We ran r²SCAN on Co at the Σ5 symmetric tilt grain boundary on the (210) plane with [001] tilt axis in fcc Rh (Rh-site substitution, d = 1.1 Å from the GB plane, GB area per solute 0.81 nm²) (remark: this method missed its lab check) and found that its segregation energy relative to a substitutional site in bulk Rh (negative = favorable segregation) is -0.26 eV.